When the reaction H2Se(g) → SeH* + H* (dissociative adsorption) at two bonded surface atoms (bare Si and bare Si) on otherwise H-saturated Si(110) (1.25 nm² slab cell) is calculated with HSE06-D3(BJ)//r²SCAN+rVV10 (remark: r2SCAN+rVV10 missed its lab check on barriers), the activation energy from the adsorbed state is 0.07 eV, the apparent barrier referenced to separated reactants is -0.90 eV and the reverse barrier is 2.04 eV.

We ran r²SCAN+rVV10 on an unsupported (-111) nanosheet comprising 8 cationic layers of m-ZrO2 (P21/c) (each face losing 4 O per 44 Å² and gaining 2 F for every O lost) (remark: not checked against measurements) and found that its surface stress σ_s parallel to the 6.76 Å side of the cell (+ tensile, − compressive) is -0.49 N/m, its surface stress f_⊥ (perpendicular to the 6.76 Å cell edge, positive for tension) is -1.41 N/m and its absolute value of the shear surface stress τ_xy with x parallel to the 6.76 Å lattice vector is 0.62 N/m.

We ran ωB97M-V//ωB97X-D3(BJ) on the gas-phase dissociative electron attachment e⁻ + HfCpMe → HfMe + Cp⁻ (remark: not checked against measurements; spin-contaminated) and found that its thermochemical threshold E_th(0 K) is 2.58 eV.

We ran r²SCAN-D4//ωB97X-D3(BJ) on gaseous MoCpCl(CO)2 (name: dicarbonylchloro(cyclopentadienyl)molybdenum) (remark: not checked against measurements) and found that its anion vertical electron detachment energy (VEDE) is 2.41 eV.

We ran r²SCAN with half a core hole on an O atom (neighbours Ga at 1.90 Å (which has 6 O), Zn at 2.02 Å (4 O), In at 2.12 Å (5 O), In at 2.29 Å (6 O)) in amorphous phase of In-Ga-Zn-O with 2:1:1 cation stoichiometry (non-defective cell, melt-quench realization 3, spectrum broadened by 1 eV, photon energies calibrated using the experimental ZnO peak) (remark: such values missed their lab check; a learned potential made the glass) and found that its O K-edge onset energy (σ = 0.25 Mb) is 531.71 eV, its centroid energy of the O K-edge absorption spectrum between 528 and 548 eV is 539.00 eV, its O K-edge NEXAFS peak position (1st of 2) is 535.4 eV and its O K-edge absorption peak energy (2nd of 2 peaks) is 539.7 eV.

When gaseous Si(iPr)F3⁺ (doublet, cation of: trifluoro(isopropyl)silane) is calculated with ωB97X-D3(BJ), the distance from the silicon centre to a ligand carbon atom is 2.053 Å, the distance from the silicon centre to a ligand fluorine atom is 1.551 Å, the narrowest C–Si–F angle is 104 degrees, the largest ∠C–Si–F is 105 degrees and the fluorine–silicon–fluorine angle is 114 degrees.

We ran ωB97X-D3(BJ) on gaseous AlF3(OMe2)⁺ (doublet, in loosely held pieces, cation of: (dimethyl ether)trifluoroaluminium) and found that its Hirshfeld charge of the aluminum atom is 0.89 e, its lowest F Hirshfeld atomic charge is -0.27 e, its most positive Hirshfeld charge on a single F atom is -0.26 e, its Al Hirshfeld spin population is 0.00 and its Hirshfeld N_α − N_β for each F atom is 0.00.

We ran rev-vdW-DF2 on the band of the bend of NH bonded to two Si (the lower in wavenumber of 2 such; one mode per cell) at the reacting site before the step N-H* + SiMe2(NMe2)2 → N-SiMe(NMe2)2* + CH4 on β-Si3N4(0001) with 6.0 NH2/nm² and 6.0 NH/nm² (lateral cell size 1.5 nm²) (remark: such values missed their lab check in r2SCAN+rVV10; less sure, as it couples to atoms that were held) and found that its harmonic frequency is 781 1/cm.